HISS run on Ge_Si substitutional defect near the amorphous SiO2–amorphous InGaZnO4 interface, model 2, in the amorphous SiO2, 2.5 Å away from interface 1 (remark: one site in one model; shallow levels aren't counted) finished: stable charge q between the valence and conduction band edges of a-InGaZnO4 = 0.00 e
ωB97M-V/SMD//B3LYP-D4 run on oxidation of the Si–Ge bond in the SiGe cluster model SiH(OH)2-GeH3 by H2O2 in aqueous solution, microsolvated by 3 additional H2O, c(etchant) = 1 mol/L, oxidation in multiple steps (remark: this method missed its lab check) finished: electronic energy of the post-reaction complex with respect to the separated reactants = -523.6 kJ mol⁻¹